Computed values

crystal, symmetry, method, result
trigonal PdB, "P-3, No. 147", r2SCAN, density 8.59 g/cm³; energy above competing phases 184 meV/atom; cohesive energy 5.17 eV/atom; states at Fermi level 0.23 per eV per atom
triclinic Sn2Au2O3, "P1, No. 1", r²SCAN+rVV10, volume 14.7 Å³ per atom